hydroxylated m-HfO2(-111) with terminal and bridging OH coverages of 2.3 and 2.3 nm⁻², surface O atom (bonded to 2 Hf, and to Hf of the adsorbate; 0.7 Å below the adsorbate-free surface's top heavy atom) beside the adsorbed product of the step O-H* + O-Hf(NEtMe)3* → (O)2Hf(NEtMe)2* + HNEtMe (earlier: Hf(NEtMe)4 binds at O-H and loses NEtMe as HNEtMe), at a coverage of 0.76/nm² | r²SCAN+rVV10 (remark: the product may have lower forms) | shortest O–Hf bond length: 2.08 Å | maximum O–Hf bond length: 2.12 Å | O(surface)-Hf(adsorbate) bond distance: 2.07 Å
Ta (Im-3m, #229), vacancy-trapped chlorine, Cl coordinated by 5 Ta | r2SCAN (remark: rough, from a coarse k-mesh) | trace of the relaxation volume tensor: 2.2 Å³
TiHCl* → TiH* + Cl* on N/Ti-terminated TiN(100) | RPBE//rev-vdW-DF2 | Ea from the adsorbed reactant: 1.55 eV
amorphous InGaO_x (In/Ga = 3/1), O atom (bonded to 3 In; 3.03 Å from the defect) at an O vacancy holding one H (charge +1; as H on metal; the missing O was bonded to 1 In and 2 Ga; nearest metals Ga at 1.8 Å, Ga at 2.2 Å, In at 2.3 Å, In at 3.2 Å and Ga at 3.2 Å) | LAK on r²SCAN geometries (remark: such values missed their lab check; a learned potential made the glass) | C_Q (e²qQ/h) of ¹⁷O: 5.29 MHz
Ti-doped zinc-blende GaN (18.8% of cation sites) with 6.25% compensating cation vacancies, zero stress, one Ga36Ti9N48 special quasirandom structure (SQS) | HSE06 on r²SCAN+rVV10 geometries (remark: this method missed its lab check) | calculated band-gap energy (counting any defect levels): 2.65 eV
Ru (P63/mmc), solute In on the (0001) surface, unreconstructed, with the B step (close-packed, with a triangular microfacet), on the vicinal (01-19) surface with terraces 10.5 Å wide on average, between A and B steps in turn, one In per 8.1 Å of step, with In in place of a step-edge Ru atom | PBEsol | height relative to the unrelaxed step edge: 0.25 Å | lateral offset from the unrelaxed step edge toward the lower terrace: 0.10 Å | d_min(In-Ru): 2.79 Å
an N dangling bond (backed by two Si) near the interface of Si3N4 on Si(001), 3.5 Å into the amorphous Si3N4 from interface 2, total charge 0, reaction: N• + H2 → N-H + H | LC-ωPBE (remark: one path at one site in one model; the released atom ends up bonded, not free; not checked against measurements) | ΔE(∞), reactants and products each at infinite separation: -0.48 eV
amorphous In-Ga oxide (In:Ga = 1:5), Ga atom (neighbours O at 1.84, 1.85, 1.86 and 1.87 Å; nearest metal Ga at 3.07 Å; 4.65 Å from the defect) at an O vacancy (charge +1; the missing O was bonded to 1 In and 2 Ga; nearest metals Ga at 1.5 Å, Ga at 2.0 Å, In at 2.5 Å, Ga at 3.3 Å and Ga at 3.6 Å) | LAK on r²SCAN geometries (remark: a learned potential made the glass; this form is never the stable one in HSE06) | integrated s spin density within the atom's PAW sphere: 0.002 electrons | p spin population ρp inside the atom's PAW sphere: 0.001 electrons | on-site d spin population (PAW sphere): 0.001 electrons
otherwise H-passivated Si(001)-2×1 surface with non-rebonded SB steps, reaction SiCl4(g) → SiCl3* + Cl* (dissociative adsorption) at two neighbouring atoms of a step's edge (bare Si and bare Si), 4.73 nm² slab cell | rev-vdW-DF2//r²SCAN+rVV10 (remark: r2SCAN+rVV10 missed its lab check on barriers; a spin crossing wasn't calculated) | activation energy with respect to the adsorbed reactant: 0.65 eV | saddle-point energy relative to the separated reactants: 0.28 eV | reverse activation barrier Ea(rev): 2.52 eV | Ea,overall (largest energy increase from any state to a later one): 0.65 eV
pseudomorphic vanadium on a bare TiN (111) surface terminated by titanium | PBEsol (remark: the same calculation in r2SCAN+rVV10 missed its lab check on wetting; the program warned about an electronic state; the slab's magnetism may be an artefact) | monolayer binding energy per adatom, relative to atoms in vacuum, for the first ML (> 0 if bound): 5.32 eV
process NbF2Cl2(g) + e⁻ → NbFCl2(g) + F⁺(g) + 2e⁻ | B2GP-PLYP-D3(BJ)//ωB97X-D3(BJ) (remark: not checked against measurements) | thermodynamic energy threshold E_thr at 0 K: 22.94 eV
a-InGaZnO4 at a low density of 5.24 g/cm³, Zn atom (bonded to 4 O; 3.60 Å from the defect) at an O vacancy holding one H (charge -1; as H on metal; the missing O was bonded to 2 Ga and 1 Zn; nearest metals Ga at 1.8 Å, Zn at 2.0 Å, Ga at 2.8 Å, Zn at 3.1 Å and Zn at 3.6 Å) | HSE06 on r²SCAN geometries (remark: such values missed their lab check; a learned potential made the glass; it may ionize in a larger cell; metals trap two of the electrons, and in HSE06 such forms are almost never as stable as charge +1) | zinc-67 quadrupolar coupling C_Q: 20.2 MHz
gas-phase reaction Al(dmap)Cl2 → Al(CH3)Cl2 + CH3N(CH3)CH2CHO, dmap: 1-dimethylamino-2-propoxide | optB88-vdW//PBE0-D3(BJ) (remark: not checked against measurements) | enthalpy change for the reaction at 298 K: 282.1 kJ/mol
In2O3 in the amorphous phase, O atom (bonded to 3 In; to 4 In without the defect; 3.36 Å from the defect) at an O vacancy (charge 0; the missing O was bonded to 4 In; nearest metals In at 1.8 Å, In at 2.0 Å, In at 2.6 Å, In at 3.0 Å and In at 3.7 Å) | r2SCAN (remark: not checked against measurements; a learned potential made the glass; it may ionize in a larger cell; with the core hole its sign may differ) | initial-state oxygen 1s core-electron binding energy minus its mean value in the film without defects: 0.15 eV | O 1s BE shift (initial state only, same atom, defective minus pristine): 0.02 eV
interstitial F at the asymmetric 52.2° grain boundary (3 -4 0)/(2 -11 10) (Σ75) in bcc Mo, site ranked 3 of 129 from the most stable by a learned potential, 0.67 solute atoms per nm² | r²SCAN + Landauer transport (remark: this method missed its lab check on pure metals' clean boundaries) | additional specific resistance due to the solute: 0.028 fΩ m² | specific resistance: 0.972 fΩ m² | R̄ (incident from (3 -4 0) grain): 53.7 % | R̄ (incident from (2 -11 10) grain): 53.0 % | conductance per area from the Landauer formula: 0.5490 ×10¹⁵ S/m²
α-Al2O3 (R-3c, #167), V(Al)-Ge(Al) pair, charge 0, spin 1, about C1 symmetry, nucleus: O with 3 Al at 1.77 to 1.85 Å, 3.11 Å from the atom with the most spin | HSE06 (remark: the ground state is unsure) | isotropic hyperfine interaction with the oxygen-17 nucleus: -5.76 MHz | uniaxial hyperfine constant b of the oxygen-17 nucleus (A∥ = a + 2b): -4.60 MHz | eQV_zz/h at the ¹⁷O nucleus: -1.79 MHz | electric field gradient asymmetry parameter: 0.89 | net spin within the atom's Voronoi cell: 0.054 electrons | PAW-sphere s spin population of the atom: 0.002 electrons
gas-phase reaction CH3NHCN → CH3 + NHCN | a collision-limit estimate on ωB97M-V//PBE0-D3(BJ) with Lindemann falloff (remark: not checked against measurements) | log10 of the upper-bound rate coefficient in s⁻¹ (300 °C, 100 Pa N2 buffer gas): -11.9
amorphous Si3N4 surface with 4.3 NH2 nm⁻² and 4.3 NH nm⁻², reaction [C5H7O2]* + RuCp2 → C5H5* + [C5H7O2]Ru(C5H5) (RuCp2 = bis(cyclopentadienyl)ruthenium) at a full inhibitor layer of acetylacetone (enol) (bound by Hacac + NH2* → C5H7O2* + NH3; 3.4 per nm²), lateral cell area: 1.16 nm² | HSE06-D3(BJ)//r²SCAN+rVV10 (remark: not checked against measurements; from a constrained structure, not a true saddle; its edge-sharing tetrahedra may be unusually reactive; one patch of a glass that a learned potential made; the slab has a lower form) | ETS − E(separated reactants): 6.89 eV | energy barrier with respect to the adsorbed state: 7.51 eV
gas-phase proton-transfer reaction AlH(CH3)2 + HCl → AlH(CH3)Cl + CH4 | transition-state theory with Eckart tunneling on PBE0-D3(BJ)//ωB97X-D3(BJ) (remark: the same calculation in ωB97M-V missed its lab check on rates) | log10 of the high-pressure-limit rate constant (cm³ molecule⁻¹ s⁻¹) at 100 °C: -11.6 | log10 of the high-pressure-limit rate constant (cm³ molecule⁻¹ s⁻¹) at 200 °C: -11.8 | log10 of the high-pressure-limit rate constant (cm³ molecule⁻¹ s⁻¹) at 300 °C: -12.0 | log10 of the high-pressure-limit rate constant (cm³ molecule⁻¹ s⁻¹) at 400 °C: -12.0
fluorinated wurtzite ZnO(10-10), with 11.9 F per nm², ligand transfer F* + HCl → Cl* + HF, which hands Cl to a top Zn atom (originally bonded to 4 F and 1 O), 1.34 nm² cell | RPBE//r²SCAN+rVV10 (remark: r2SCAN+rVV10 missed its lab check on barriers; includes a rearrangement after desorption; the surface is metastable, as it has a lower form) | overall activation barrier including product desorption (maximum energy increase from any state to a subsequent one): 0.41 eV
dissociation of adsorbed SiBr3I into SiBr3* and I* on Si-terminated t-MoSi2(112) (tetragonal) | RPBE//rev-vdW-DF2 (remark: an adsorbate has partly split; the reactant is unbound in this method, so this means little) | Ea from the adsorbed reactant: 0.53 eV
hexagonal BN, point defect Hf(B) | r²SCAN+rVV10 with HSE06 band edges (remark: this method missed its lab check on levels) | zero-phonon transition energy for hole capture by the q = 0 defect: 3.86 eV | relaxation energy for hole capture in charge state 0: 0.88 eV | mean phonon energy of the q → q + 1 hole-capture transition with q = 0: 104 meV | lower-bound estimate of the Huang–Rhys parameter S for hole trapping in charge state 0: 8.5 | classical hole capture barrier (q = 0): 2.51 eV | free-to-bound emission linewidth at 300 K (hole capture in charge state 0): 0.73 eV
wurtzite AlN containing 8.33 at.% lanthanum relative to total cations, (0001) layer, +2% biaxial strain, one quasi-random Al44La4N48 structure, lowest polarization-inversion path found with no constraint on the path, 48 formula units | r²SCAN+rVV10 (remark: not checked against measurements) | switching barrier Eb: 58.8 meV per formula unit
gas-phase reaction Rh(MeCp)(CO)2 → Rh(MeCp)(CO) + CO | a collision-limit estimate on PBE0-D3(BJ) (remark: not checked against measurements; a ground state's spin is unsure) | log10 of the upper limit to the high-pressure-limit rate constant (s⁻¹) at 200 °C: -8.0 | log10 of the upper limit to the high-pressure-limit rate constant (s⁻¹) at 300 °C: -3.5 | log10 of the upper limit to the high-pressure-limit rate constant (s⁻¹) at 400 °C: -0.3
HNMe2 adsorbed on α-cristobalite SiO2(101) with 4.9 F per nm², molecularly adsorbed at 0.61 per nm² | r²SCAN+rVV10 | shortest adsorbate–surface N–Si distance: 2.07 Å | largest change in carbon-nitrogen bond length on adsorption: 0.029 Å | largest change in carbon-hydrogen bond length on adsorption: -0.012 Å
borosilicate glass with an atomic ratio B:Si = 4:15 (modeled as Si30B8O72), reaction B-O + NH3 → B-NH2 + H-O of one molecule with one B-O bond, 3 typical bonds, averaged | r²SCAN on r²SCAN+rVV10 geometries (remark: barely checked against measurements; the glass is a bond-switching model; probably about 0.2 eV too low, to judge by coupled cluster on molecules; at some sites it includes the molecule's move from another atom, where it may react more easily) | activation energy relative to the molecule's lowest-energy state next to the bond: 1.69 eV
Cu (Fm-3m, #225), molybdenum replacing copper at the intrinsic stacking fault on the (111) plane | r2SCAN (remark: not checked against measurements) | E_seg at the site nearest the fault plane, negative for binding: 0.066 eV | minimum segregation energy among sites near the fault, negative if attractive: -0.015 eV
near-interface N vacancy in SiO2/GaN(1-100), 0.6 angstroms inside the GaN from interface 2, at a site with 3 Ga and 1 Si bonds | HSE06 (remark: one site in one model) | integrated spin density in charge state -1: 0.00 μ_B | shortest Si–Ga separation across the vacancy, charge state -1: 2.52 Å
gaseous PH2(SiH3), name: (silyl)phosphine | binary-encounter-Bethe (BEB) theory on Hartree-Fock orbitals with an ωB97M-V threshold (remark: not checked against measurements) | total electron-impact ionization cross section at 10 eV: 0.0235 Å² | total electron-impact ionization cross section at 12 eV: 0.437 Å² | total electron-impact ionization cross section at 15 eV: 1.64 Å² | total electron-impact ionization cross section at 20 eV: 3.96 Å² | total electron-impact ionization cross section at 30 eV: 6.92 Å² | total electron-impact ionization cross section at 50 eV: 8.73 Å²
free-standing (001) slab of tetragonal (P42/nmc) ZrO2 with 6 cation layers, 3.6 × 3.6 × 5.2 Å cell setting, each surface with 1 × (2 N in place of 3 O) per 26 Å² cell | HSE06 on r²SCAN+rVV10 geometries (remark: not checked against measurements; it may have no barrier to the lower form; only metastable; the k-mesh can miss a band edge) | E_vac − E_CBM(bulk) averaged over both faces: 0.99 eV
a 5-atom Cu cluster on bare α-MoO3(010), lowest form found, unreacted with the surface | r²SCAN+rVV10 (remark: this method missed its lab check; an atom lies within the surface; the program warned about an electronic state) | Eb/n relative to isolated adatoms (positive = attractive): 0.01 eV
bulk AlF3 (R-3c), etch reaction AlF3(s) + 3 HNMe2(g) → Al(NMe2)3(g) + 3 HF(g) | ωB97M-V//r²SCAN+rVV10 (remark: only r2SCAN+rVV10 has a lab check's verdict) | overall reaction energy per atom removed: 6.34 eV